DFT results

| Compound | System | Theory | Remark | Transition-state energy referenced to the reactants at infinite separation [eV] | Activation barrier relative to the adsorbed state [eV] |
|---|---|---|---|---|---|
| amorphous HfO2 with 6.7 OH per nm² | reaction O-[C3H9Si]* + Hf(NMe2)4 → O-Hf(NMe2)3* + [C3H9Si]NMe2 (Hf(NMe2)4 = tetrakis(dimethylamido)hafnium) at a full inhibitor layer of (diethylamino)trimethylsilane (bound by SiMe3(NEt2) + H* → SiC3H9* + C4H11N; 2.5 per nm²), 1.19 nm² cell | ωB97M-V//r2SCAN+rVV10 | not checked against measurements; an unconfirmed saddle; one patch of a glass that a learned potential made; other bonds change too | 0.65 | 1.66 |